Calculated properties

rev-vdW-DF2 gives KNbO2 (space group P63/mmc) a computed bandgap energy of 1.25 eV. r2SCAN gives orthorhombic TlBiSiTe4 (space group I222, orthorhombic) a net magnetic moment μ of 0.00 μ_B/atom. r2SCAN gives β-BaP2O6 a r2SCAN electronic dielectric constant of 2.66. r²SCAN, from the elastic constants gives Li2NiO2 (space group P-3m1) a polycrystalline longitudinal sound velocity of 7.53 km s⁻¹, a polycrystalline transverse sound velocity of 4.40 km s⁻¹ and a Debye temperature θ_D calculated from elastic constants of 715 K.